Calculated properties

Crystal, Symmetry, Case, Theory, Calculated band gap [eV], experiment
Bi4PO4Cl (010) surface, C2/m, 7.8-Å-thick slab, PBE, 1.08, -
YLuCl6, C2, -, LDA (VWN), 4.39, -
Na2MgSn (10-10) surface, P6_3/mmc, 13.0-Å-thick slab, PBE, 0.00, -
NiAl, -, "(110) film, about 14 Å thick, with Fe for the outermost Al", vdW-DF-C09, 0.00, -
ZnCd2WN4, Pc, -, HSE06@PBE, 2.52, -
hexagonal LaH3O3, -, -, LDA, 3.79, -
zinc-blende SiGe, F-43m, "(110) surface, 5.9 Å film, hydrogen-capped", HSE06, 2.30, "Si0.5Ge0.5 (alloy, amorphous): optical gap = 1.43 eV (film, hydrogenated a-Si,Ge:H, about 50 at.% Ge, magnetron sputtered, Tauc plot)"
TaVN2 (11-20) surface, P-6m2, 5.7-Å-thick slab, r2SCAN, 0.00, -
HfSiO4, I41/amd, -, HSE06@PBE, 7.28, HfSiO4 (amorphous): band gap = 6.0 eV
GaF3, R-3c, -, HSE06@PBE, 7.01, band gap = 9.8 eV
GeSiS4, I-4, -, r2SCAN, 2.80, -
Cu4Al (10-11) surface, R-3m, 9.2-Å-thick slab, PBE, 0.00, -